Calculations on Mo2RhPt (space group Cmmm) with MACE-MPA-0 (machine-learned potential) yield a B_0 of 286 GPa.

With rVV10, we obtain for Ti₂MnFeIr₂Al₂ (space group P4̄m2) a B_0 of 206 GPa.

Calculations on BaNiGe₂ (space group Cmcm) with DFT (r2SCAN) yield a B_0 of 69 GPa.

Calculations on 1T-TiSe₂ (under an applied pressure of 0.5 GPa) with r2SCAN+D3(BJ) yield a B_0 of 42 GPa.